| Crystal | Space group | Case | Theory | Remark | Result |
|---|---|---|---|---|---|
| H/Si(111) at a coverage of one H on every top-layer Si atom | - | etch step (*Si)SiI3 + HF(g) → *SiH + SiI3F(g) (HF breaking the last Si-Si back bond), cell area 1.15 nm² | transition-state theory on HSE06-D3(BJ)//r2SCAN+rVV10 | r2SCAN+rVV10 missed its lab check on barriers; a lower path may exist | log10 of the reaction rate per free site in s⁻¹ from the gas phase at 1 Torr and 25 °C -30.1; log10 of the reaction rate per free site in s⁻¹ from the gas phase at 1 Torr and 250 °C -16.0; log10 of the reaction rate per free site in s⁻¹ from the gas phase at 1 Torr and 600 °C -8.3; log10 of the rate constant in s⁻¹ for passage from the adsorbed state through the TS at 25 °C -24.3; log10 of the rate constant in s⁻¹ for passage from the adsorbed state through the TS at 250 °C -9.0 |
| SnZn₂O₄ | P4₁22 | Ga substitutional on Sn | DD-RSH-CAM | a further charge may be stable; this method missed its lab check | most positive thermodynamically stable charge state 1 e; lower end of the stable charge-state range -1 e |
| short-circuited TiN(111)/Al₀.₆₇Sc₀.₃₃N(0001)/TiN(111) capacitor with a wurtzite film and Ti-terminated electrodes | - | 8 cation planes thick, ordered alloy with zigzag chains of the rarer cation, rock-salt TiN strained to fit the film, single domain, with Al in place of the metal of the electrode's first plane at its top interface, at the top electrode | TASK on r2SCAN+rVV10 geometries | the same calculation in r2SCAN+rVV10 missed its lab check; the electrode is strained by up to 5.6%; an interface reacted; includes any change in the interface's bonding | ferroelectric modulation of the electron barrier height (polarisation away from minus towards the electrode) -1.18 eV |
| amorphous In-Ga oxide (In:Ga = 2:1) | - | In atom (bonded to 6 O; to 5 O without the defect; 2.61 Å from the defect) at an O vacancy holding two H (charge +2; as one H on metal and a hydroxyl; the missing O was bonded to 2 In and 2 Ga; nearest metals Ga at 1.8 Å, Ga at 1.9 Å, In at 2.7 Å, In at 3.2 Å and Ga at 3.5 Å) | r²SCAN | such values missed their lab check, which had only other elements; a learned potential made the glass; includes a lasting rearrangement of the glass | ¹¹⁵In NMR quadrupolar coupling parameter C_Q 186 MHz; asymmetry ηQ of the quadrupole coupling tensor 0.32 |